Simulation summary

When silicon at the gallium position (SiGa) (5-fold site) in La₂Pt₄NiGa₃ intermetallic [C222, No. 21] (1 in 9) is calculated with PET-OMat-S (machine-learned potential), the substitution energy is -0.62 eV.

When barium at the lanthanum position (BaLa) (site 2 of 2) in lanthanum yttrium scandium oxide La₂YScO₆ [R3, No. 146] (1 in 6) is calculated with HSE, the substitution energy is 5.05 eV.

When lithium at the tin position (LiSn) in AuSnBi intermetallic [P3m1, No. 156] (1 in 9) is calculated with HSE (remark: doubtful: it includes the strain energy of another functional's geometry), the substitution energy is -0.31 eV.

We ran HSE on zirconium at the vanadium position (Zr_V) in L10 VRh (1 in 16) and found that its substitution energy is -0.73 eV.

We ran MACE-MPA-0 (machine-learned potential) on O substituting for P (site 2 of 2) in Al2NP [P3m1] (1 in 8) and found that its substitution energy is -4.24 eV.

We ran PET-OMat-S (machine-learned potential) on lead at the scandium position (PbSc) (site 2 of 5) in yttrium scandium indium nitride YSc₅InN₇ [R3m, No. 160] (1 in 15) and found that its substitution energy is 6.73 eV.

When indium at the scandium position (InSc) in scandium zirconium nitride Sc₂Zr₃N₄ [P-3m1, No. 164] (1 in 8) is calculated with MACE-MPA-0 (machine-learned potential), the substitution energy is 5.33 eV.

When silver at the iridium position (AgIr) (site 2 of 3) in lanthanum iridium nickel germanide La₂Ir₄NiGe₃ [P-4m2, No. 115] (1 in 12) is calculated with r²SCAN, the substitution energy is 1.53 eV.

When Sb substituting for Pb (site 1 of 2) in MgPb4S5 [C2/m] (1 in 12) is calculated with r²SCAN, the substitution energy is 1.79 eV.

When tantalum at the germanium position (TaGe) (site 2 of 3) in iridium germanide IrGe₄ [P3₁21, No. 152] (1 in 24) is calculated with GGA-PBEsol, the substitution energy is 0.92 eV.

When antimony at the arsenic position (SbAs) (site 2 of 2) in Y₄SiAs₂Se [I-4m2, No. 119] (1 in 8) is calculated with PET-MAD-S 1.6 (machine-learned potential), the substitution energy is 1.11 eV.

When platinum at the titanium position (PtTi) (site 1 of 2) in Ti₂Si₂MoC₅ [P3m1, No. 156] (1 in 8) is calculated with WC (remark: doubtful: it includes the strain energy of another functional's geometry), the substitution energy is 2.13 eV.

When calcium at the yttrium position (CaY) in Mg₄LaY intermetallic [F-43m, No. 216] (1 in 8) is calculated with GGA-PBEsol, the substitution energy is -0.11 eV.

We ran SOGGA on strontium at the lanthanum position (SrLa) in La₂Zn₄Ga₃Sn intermetallic [C222, No. 21] (1 in 6) (remark: doubtful: it includes the strain energy of another functional's geometry) and found that its substitution energy is 0.79 eV.

We ran r2SCAN+rVV10 on cobalt at the platinum position (CoPt) in TaPt intermetallic [P4/nmm, No. 129] (1 in 16) and found that its substitution energy is 1.49 eV.

When molybdenum at the ruthenium position (MoRu) in Sc₃Ru₂Co intermetallic [C2/m, No. 12] (1 in 8) is calculated with optB86b-vdW (remark: doubtful: it includes the strain energy of another functional's geometry), the substitution energy is 2.11 eV.

We ran AM05 on nickel at the cobalt position (NiCo) in cobalt palladium phosphide CoPdP [P4/nmm, No. 129] (1 in 8) (remark: doubtful: it includes the strain energy of another functional's geometry) and found that its substitution energy is 0.44 eV.

We ran GGA-PBEsol on lead at the silver position (PbAg) in SrLa₂Ag₂Al₇ intermetallic [C2/m, No. 12] (1 in 6) and found that its substitution energy is 0.89 eV.

When bromine at the polonium position (BrPo) in Sr₂MgPoO₆ [C2/m, No. 12] (1 in 4) is calculated with vdW-DF2 (remark: doubtful: it includes the strain energy of another functional's geometry), the substitution energy is 4.98 eV.

When Zn substituting for Sc in wolframite-type ScTaO4 [P2/c] (1 in 4) is calculated with MACE-MPA-0+D3(BJ) (machine-learned potential), the substitution energy is 6.84 eV.

When cadmium at the indium position (CdIn) (site 2 of 4) in AuInSn intermetallic [Cm, No. 8] (1 in 12) is calculated with PET-OMAD-S (machine-learned potential), the substitution energy is 0.02 eV.

We ran DFT-LDA on Sn substituting for Pd in SrZrPdTe3 [P21/m] (1 in 4) (remark: doubtful: it includes the strain energy of another functional's geometry) and found that its substitution energy is 1.37 eV.

When zirconium at the scandium position (ZrSc) (next to 10 Al and 3 Cu) in Sc₂PdCuAl₄ intermetallic [Amm2, No. 38] (1 in 8) is calculated with HSE, the substitution energy is 0.14 eV.

When niobium at the hafnium position (NbHf) in hafnium rhodium germanide HfRh₃Ge₂ [P6₃/mmc, No. 194] (1 in 6) is calculated with HSE, the substitution energy is 1.54 eV.